{"formula": "Pca2₁ Hf0.5Zr0.5O2 with 6.25% Ce on the cation sites", "case": "stress-free, one quasi-random Hf15Zr15Ce2O64 cell, single domain, axis 1 the long one and 3 along the polarization as counted from fluorite", "xc": "DFT-r2SCAN", "remark": "not checked against measurements", "piezoelectric tensor element e33 [C/m²]": -1.44, "piezoelectric tensor element e31 [C/m²]": -1.84, "piezoelectric tensor element e32 [C/m²]": -1.67, "piezoelectric tensor element e15 [C/m²]": -0.26, "piezoelectric tensor element e24 [C/m²]": 0.67}
{"formula": "wurtzite Ga0.75Sc0.25N with Gd on 12.5% of the cation sites", "case": "stress-free, one quasi-random Ga30Sc12Gd6N48 cell, single domain", "xc": "DFT-PBEsol", "remark": "not checked against measurements", "piezoelectric tensor element e33 [C/m²]": 2.14, "piezoelectric tensor element e31 [C/m²]": -0.61, "piezoelectric tensor element e15 [C/m²]": -0.25, "e31,f [C/m²]": -1.91}
{"formula": "magnesium-doped wurtzite ZnO (33.3% of cation sites)", "case": "(0001) film at -1% biaxial strain, one quasi-random Zn32Mg16O48 cell, single domain", "xc": "DFT-PBEsol", "remark": "not checked against measurements", "piezoelectric tensor element e33 [C/m²]": 1.23, "piezoelectric tensor element e31 [C/m²]": -0.69, "piezoelectric tensor element e15 [C/m²]": -0.51, "e31,f [C/m²]": -1.30}
{"formula": "lanthanum-doped wurtzite Al0.83Sc0.17N (8.33% of cation sites)", "case": "stress-free, one quasi-random Al36Sc8La4N48 cell, single domain", "xc": "DFT-PBEsol", "remark": "not checked against measurements", "piezoelectric tensor element e33 [C/m²]": 2.20, "piezoelectric tensor element e31 [C/m²]": -0.68, "piezoelectric tensor element e15 [C/m²]": -0.44, "e31,f [C/m²]": -1.76}
{"formula": "wurtzite GaN with Sc on 41.7% of the cation sites", "case": "stress-free, one quasi-random Ga28Sc20N48 cell, single domain", "xc": "DFT (LDA)", "remark": "not checked against measurements", "piezoelectric tensor element e33 [C/m²]": 2.11, "piezoelectric tensor element e31 [C/m²]": -0.61, "piezoelectric tensor element e15 [C/m²]": -0.26, "e31,f [C/m²]": -2.06}
{"formula": "Y-doped polar orthorhombic HfO2 (Pca2₁) with Y on 12.5% of cation sites and charge-compensating vacancies on 3.12% of O sites", "case": "stress-free, one quasi-random Hf28Y4O62 cell, single domain, axis 1 the long one and 3 along the polarization as counted from fluorite", "xc": "DFT (LDA)", "remark": "not checked against measurements", "piezoelectric tensor element e33 [C/m²]": -0.77, "piezoelectric tensor element e31 [C/m²]": 0.34, "piezoelectric tensor element e32 [C/m²]": -0.96, "piezoelectric tensor element e15 [C/m²]": 0.34, "piezoelectric tensor element e24 [C/m²]": 0.80}
{"formula": "Lu-doped polar orthorhombic ZrO2 (Pca2₁) with Lu on 6.25% of cation sites and charge-compensating vacancies on 1.56% of O sites", "case": "(111) film at 0% biaxial strain, one quasi-random Zr30Lu2O63 cell, single domain, axis 1 the long one and 3 along the polarization as counted from fluorite", "xc": "DFT (LDA)", "remark": "not checked against measurements", "piezoelectric tensor element e33 [C/m²]": -1.48, "piezoelectric tensor element e31 [C/m²]": -0.74, "piezoelectric tensor element e32 [C/m²]": -1.54, "piezoelectric tensor element e15 [C/m²]": -0.09, "piezoelectric tensor element e24 [C/m²]": 0.78}
{"formula": "Cr-doped polar orthorhombic Hf0.5Zr0.5O2 (Pca2₁) with Cr on 12.5% of cation sites and charge-compensating vacancies on 3.12% of O sites", "case": "stress-free, one quasi-random Hf14Zr14Cr4O62 cell, single domain, axis 1 the long one and 3 along the polarization as counted from fluorite", "xc": "DFT-r2SCAN", "remark": "not checked against measurements", "piezoelectric tensor element e33 [C/m²]": -2.04, "piezoelectric tensor element e31 [C/m²]": -1.65, "piezoelectric tensor element e32 [C/m²]": -1.44, "piezoelectric tensor element e15 [C/m²]": -0.23, "piezoelectric tensor element e24 [C/m²]": 0.49}
{"formula": "strontium- and zirconium-codoped wurtzite GaN, with 25% and 25% of cation sites occupied, respectively", "case": "stress-free, one quasi-random Ga24Sr12Zr12N48 cell, single domain", "xc": "DFT-r2SCAN", "remark": "not checked against measurements", "piezoelectric tensor element e33 [C/m²]": 1.63, "piezoelectric tensor element e31 [C/m²]": -0.26, "piezoelectric tensor element e15 [C/m²]": -0.28, "e31,f [C/m²]": -1.27}
{"formula": "Gd-doped polar orthorhombic Hf0.25Zr0.75O2 (Pca2₁) with Gd on 12.5% of cation sites and charge-compensating vacancies on 3.12% of O sites", "case": "stress-free, one quasi-random Zr21Hf7Gd4O62 cell, single domain, axis 1 the long one and 3 along the polarization as counted from fluorite", "xc": "DFT-r2SCAN", "remark": "not checked against measurements; the polar phase is strongly distorted; a more distorted form of the stress-free polar phase is lower; linear only in small strains; functionals disagree widely", "piezoelectric tensor element e33 [C/m²]": -0.76}
{"formula": "wurtzite GaN with Sr on 12.5% of the cation sites and Zr on 12.5% of the cation sites", "case": "stress-free, one quasi-random Ga36Sr6Zr6N48 cell, single domain", "xc": "DFT-r2SCAN", "remark": "not checked against measurements", "piezoelectric tensor element e33 [C/m²]": 0.90, "piezoelectric tensor element e31 [C/m²]": -0.42, "piezoelectric tensor element e15 [C/m²]": -0.28, "e31,f [C/m²]": -0.79}
{"formula": "lanthanum-doped wurtzite Al0.75Sc0.25N (16.7% of cation sites)", "case": "(0001) film at -2% biaxial strain, one quasi-random Al28Sc12La8N48 cell, single domain", "xc": "DFT-r2SCAN", "remark": "not checked against measurements", "piezoelectric tensor element e33 [C/m²]": 1.41, "piezoelectric tensor element e31 [C/m²]": -0.75, "piezoelectric tensor element e15 [C/m²]": -0.71, "e31,f [C/m²]": -1.40}
{"formula": "polar o-HfO2 co-doped on the cation sublattice with Sc (6.25%) and Nb (6.25%)", "case": "stress-free, one quasi-random Hf28Sc2Nb2O64 cell, single domain, axis 1 the long one and 3 along the polarization as counted from fluorite", "xc": "DFT (LDA)", "remark": "not checked against measurements", "piezoelectric tensor element e33 [C/m²]": -1.45, "piezoelectric tensor element e31 [C/m²]": -1.38, "piezoelectric tensor element e32 [C/m²]": -1.41, "piezoelectric tensor element e15 [C/m²]": -0.20, "piezoelectric tensor element e24 [C/m²]": 0.73}
{"formula": "wurtzite AlN with B on 16.7% of the cation sites", "case": "(0001) film at +3% biaxial strain, one quasi-random Al40B8N48 cell, single domain", "xc": "r2SCAN+rVV10", "remark": "not checked against measurements", "piezoelectric tensor element e33 [C/m²]": 2.21, "piezoelectric tensor element e31 [C/m²]": -0.19, "piezoelectric tensor element e15 [C/m²]": 0.05, "e31,f [C/m²]": -0.94}
{"formula": "Sc-doped polar orthorhombic Hf0.5Zr0.5O2 (Pca2₁) with Sc on 6.25% of cation sites and charge-compensating vacancies on 1.56% of O sites", "case": "(001) film at +1% biaxial strain, one quasi-random Hf15Zr15Sc2O63 cell, single domain, axis 1 the long one and 3 along the polarization as counted from fluorite", "xc": "r2SCAN+rVV10", "remark": "not checked against measurements", "piezoelectric tensor element e33 [C/m²]": -1.61, "piezoelectric tensor element e31 [C/m²]": -1.85, "piezoelectric tensor element e32 [C/m²]": -1.58, "piezoelectric tensor element e15 [C/m²]": -0.33, "piezoelectric tensor element e24 [C/m²]": 0.59}
{"formula": "polar o-ZrO2 co-doped on the cation sublattice with La (6.25%) and Ta (6.25%)", "case": "(001) film at +2% biaxial strain, one quasi-random Zr28La2Ta2O64 cell, single domain, axis 1 the long one and 3 along the polarization as counted from fluorite", "xc": "r2SCAN+rVV10", "remark": "not checked against measurements", "piezoelectric tensor element e33 [C/m²]": -2.62, "piezoelectric tensor element e31 [C/m²]": -3.86, "piezoelectric tensor element e32 [C/m²]": -2.50, "piezoelectric tensor element e15 [C/m²]": -0.65, "piezoelectric tensor element e24 [C/m²]": 0.52}
{"formula": "Pca2₁ HfO2 with 6.25% Si on the cation sites", "case": "stress-free, one quasi-random Hf30Si2O64 cell, single domain, axis 1 the long one and 3 along the polarization as counted from fluorite", "xc": "DFT-r2SCAN", "remark": "not checked against measurements", "piezoelectric tensor element e33 [C/m²]": -2.08, "piezoelectric tensor element e31 [C/m²]": -3.00, "piezoelectric tensor element e32 [C/m²]": -1.56, "piezoelectric tensor element e15 [C/m²]": -0.73, "piezoelectric tensor element e24 [C/m²]": 0.64}
{"formula": "polar orthorhombic (Pca21) HfO2 with Y on 6.25% of the cation sites and Ta on 6.25% of the cation sites", "case": "(001) film at -2% biaxial strain, one quasi-random Hf28Y2Ta2O64 cell, single domain, axis 1 the long one and 3 along the polarization as counted from fluorite", "xc": "DFT-PBEsol", "remark": "not checked against measurements", "piezoelectric tensor element e33 [C/m²]": -0.77, "piezoelectric tensor element e31 [C/m²]": -0.89, "piezoelectric tensor element e32 [C/m²]": -1.41, "piezoelectric tensor element e15 [C/m²]": -0.01, "piezoelectric tensor element e24 [C/m²]": 0.86}
{"formula": "Pca2₁ HfO2 with 18.8% Ce on the cation sites", "case": "stress-free, one quasi-random Hf26Ce6O64 cell, single domain, axis 1 the long one and 3 along the polarization as counted from fluorite", "xc": "DFT-HSE06", "remark": "not checked against measurements", "piezoelectric tensor element e33 [C/m²]": -1.32, "piezoelectric tensor element e31 [C/m²]": -1.63, "piezoelectric tensor element e32 [C/m²]": -1.36, "piezoelectric tensor element e15 [C/m²]": -0.23, "piezoelectric tensor element e24 [C/m²]": 0.56}
{"formula": "wurtzite GaN with Be on 16.7% of the cation sites and Si on 16.7% of the cation sites", "case": "stress-free, one quasi-random Ga32Be8Si8N48 cell, single domain", "xc": "DFT-HSE06", "remark": "not checked against measurements", "piezoelectric tensor element e33 [C/m²]": 0.62, "piezoelectric tensor element e31 [C/m²]": -0.23, "piezoelectric tensor element e15 [C/m²]": -0.16, "e31,f [C/m²]": -0.37}
{"formula": "polar o-HfO2 co-doped on the cation sublattice with La (6.25%) and Mo (3.12%)", "case": "stress-free, one quasi-random Hf29La2MoO64 cell, single domain, axis 1 the long one and 3 along the polarization as counted from fluorite", "xc": "DFT-HSE06", "remark": "not checked against measurements", "piezoelectric tensor element e33 [C/m²]": -1.62, "piezoelectric tensor element e31 [C/m²]": -2.72, "piezoelectric tensor element e32 [C/m²]": -1.73, "piezoelectric tensor element e15 [C/m²]": -0.53, "piezoelectric tensor element e24 [C/m²]": 0.38}
{"formula": "wurtzite AlN with In on 8.33% of the cation sites", "case": "stress-free, one quasi-random Al44In4N48 cell, single domain", "xc": "DFT (LDA)", "remark": "not checked against measurements", "piezoelectric tensor element e33 [C/m²]": 1.55, "piezoelectric tensor element e31 [C/m²]": -0.65, "piezoelectric tensor element e15 [C/m²]": -0.38, "e31,f [C/m²]": -1.13}
{"formula": "La-doped polar orthorhombic Hf0.5Zr0.5O2 (Pca2₁) with La on 6.25% of cation sites and charge-compensating vacancies on 1.56% of O sites", "case": "(111) film at +3% biaxial strain, one quasi-random Hf15Zr15La2O63 cell, single domain, axis 1 the long one and 3 along the polarization as counted from fluorite", "xc": "r2SCAN+rVV10", "remark": "not checked against measurements", "piezoelectric tensor element e33 [C/m²]": -2.29, "piezoelectric tensor element e31 [C/m²]": -6.11, "piezoelectric tensor element e32 [C/m²]": -4.80, "piezoelectric tensor element e15 [C/m²]": -0.51, "piezoelectric tensor element e24 [C/m²]": 0.72}
{"formula": "polar o-Hf0.5Zr0.5O2 co-doped on the cation sublattice with Y (6.25%) and Ta (6.25%)", "case": "stress-free, one quasi-random Hf14Zr14Y2Ta2O64 cell, single domain, axis 1 the long one and 3 along the polarization as counted from fluorite", "xc": "r2SCAN+rVV10", "remark": "not checked against measurements", "piezoelectric tensor element e33 [C/m²]": -1.55, "piezoelectric tensor element e31 [C/m²]": -1.68, "piezoelectric tensor element e32 [C/m²]": -1.63, "piezoelectric tensor element e15 [C/m²]": -0.24, "piezoelectric tensor element e24 [C/m²]": 0.70}